Calculated properties

Task: estimate the r2SCAN meta-GGA result for SrNiPd2In4 in R-3m.
Answer: absorption cross section per unit volume of a small sphere in water from 400 to 700 nm 25 μm²/μm³ and absorption cross section per unit volume of a small sphere in water from 700 to 1350 nm 5.7 μm²/μm³

Q: What does r²SCAN+rVV10 give for BaSrZn2Bi4 in I4mm?
A: The absorption cross section per unit volume of a small sphere in water from 400 to 700 nm is 9.8 μm²/μm³ and the absorption cross section per unit volume of a small sphere in water from 700 to 1350 nm is 9.3 μm²/μm³.

Task: estimate the r2SCAN meta-GGA result for Pd₅Ba₂P in I4mm.
Answer: absorption cross section per unit volume of a small sphere in water from 400 to 700 nm 16 μm²/μm³ and absorption cross section per unit volume of a small sphere in water from 700 to 1350 nm 6.7 μm²/μm³

Q: What does r2SCAN meta-GGA give for Zn₂Ir₂Cr in I4/mmm?
A: The absorption cross section per unit volume of a small sphere in water from 400 to 700 nm is 8.1 μm²/μm³ and the absorption cross section per unit volume of a small sphere in water from 700 to 1350 nm is 2.4 μm²/μm³.

Q: What does r2SCAN meta-GGA give for Ag₂CaSb₂ in Cmcm?
A: The absorption cross section per unit volume of a small sphere in water from 400 to 700 nm is 25 μm²/μm³ and the absorption cross section per unit volume of a small sphere in water from 700 to 1350 nm is 5.5 μm²/μm³.

Task: estimate the r²SCAN+rVV10 result for Pd₂FrSb in Pmmn.
Answer: absorption cross section per unit volume of a small sphere in water from 400 to 700 nm 24 μm²/μm³ and absorption cross section per unit volume of a small sphere in water from 700 to 1350 nm 8.2 μm²/μm³

Task: estimate the r2SCAN meta-GGA result for Ga₂CuRh₄Co in P4/mmm.
Answer: absorption cross section per unit volume of a small sphere in water from 400 to 700 nm 14 μm²/μm³ and absorption cross section per unit volume of a small sphere in water from 700 to 1350 nm 4.6 μm²/μm³

Q: What does r2SCAN meta-GGA give for Ni₂AsTe in P-6m2?
A: The absorption cross section per unit volume of a small sphere in water from 400 to 700 nm is 24 μm²/μm³ and the absorption cross section per unit volume of a small sphere in water from 700 to 1350 nm is 3.8 μm²/μm³.

Q: What does r2SCAN meta-GGA give for Ba2PdCuSn4 in Amm2?
A: The absorption cross section per unit volume of a small sphere in water from 400 to 700 nm is 20 μm²/μm³ and the absorption cross section per unit volume of a small sphere in water from 700 to 1350 nm is 8.3 μm²/μm³.

Q: What does r2SCAN meta-GGA give for Heusler MnCo₂Sb?
A: The absorption cross section per unit volume of a small sphere in water from 400 to 700 nm is 6.4 μm²/μm³ and the absorption cross section per unit volume of a small sphere in water from 700 to 1350 nm is 10 μm²/μm³.

Q: What does r2SCAN meta-GGA give for Mn₅W in F-43m?
A: The absorption cross section per unit volume of a small sphere in water from 400 to 700 nm is 9.5 μm²/μm³ and the absorption cross section per unit volume of a small sphere in water from 700 to 1350 nm is 2.8 μm²/μm³.

Task: estimate the r2SCAN meta-GGA result for Ga₄CuPt₃Ca₂ in P-4m2.
Answer: absorption cross section per unit volume of a small sphere in water from 400 to 700 nm 28 μm²/μm³ and absorption cross section per unit volume of a small sphere in water from 700 to 1350 nm 3.7 μm²/μm³